Crystal	Space group	Theory	Mean density of states in a window of roughly ±0.2 eV centred on EF [states/eV per atom]	Fermi velocity averaged over the Fermi surface [10⁵ m/s]
PdAuNiSn	P3m1, #156	HSE	0.348	6.293